Task: estimate the DFT (PBEsol) result for NiSrO3 in P63mc.
Answer: elastic constant C33 206.8 GPa, elastic constant C44 2.79 GPa and Poisson's ratio (Hill average) 0.368

Q: What does DFT (PBEsol) give for Sb3AsS3 in P21/m?
A: The shear modulus (Hill average) is 17.09 GPa, the Young's modulus (Hill average) is 42.78 GPa, the Poisson's ratio (Hill average) is 0.252, the longitudinal speed of sound in a polycrystal is 3.201 km/s, the transverse speed of sound in a polycrystal is 1.844 km/s and the elastic Debye temperature is 207.6 K.